Computed values

formula  case  functional  remark  principal ¹⁹⁹Hg hyperfine value (smallest in size) [MHz]  principal ¹⁹⁹Hg hyperfine value (middle in size) [MHz]  principal ¹⁹⁹Hg hyperfine value (largest in size) [MHz]
MgO  mercury replacing magnesium (Hg_Mg), charge +1, spin 1/2, about D4h symmetry, nucleus: Hg with 6 O at 2.17 to 2.29 Å, part of the defect and with the most spin  HSE06  the isotropic part lacks core polarization  -1742  -1742  -2155